We ran DFT-r2SCAN on BaMo2O12P2 in P21/c and found that its αe is 10.8 and its mean polar LO phonon energy is 55 meV.

When rock-salt scandium nitride is calculated with DFT-r2SCAN, the αe is 0.541, the Eb (electron polaron) is 44 meV, the polaron effective mass m*p (electron) is 0.28 m₀, the Fröhlich polaron coupling constant for holes is 0.654, the hole-polaron binding energy Eb is 54 meV and the polaronic hole mass is 0.48 m₀.